{"compound": "ZnInGaO4", "space_group": "R3m", "system": "Ir on In's site, ordered model, neutral, 1e20 defects/cm³", "method": "PBEsol (partly with r2SCAN force constants) + T-matrix and Boltzmann transport", "remark": "the same calculation in r2SCAN missed its lab check; the real, disordered material conducts heat much less well", "average phonon-defect scattering rate at 0.5 THz due to force-constant changes only [ns⁻¹]": 0.0068, "average phonon-defect scattering rate at 1 THz due to force-constant changes only [ns⁻¹]": 0.098, "average phonon-defect scattering rate at 1.5 THz due to force-constant changes only [ns⁻¹]": 0.51, "average phonon-defect scattering rate at 2 THz due to force-constant changes only [ns⁻¹]": 1.6, "average phonon-defect scattering rate at 3 THz due to force-constant changes only [ns⁻¹]": 20, "average phonon-defect scattering rate at 4 THz due to force-constant changes only [ns⁻¹]": 38}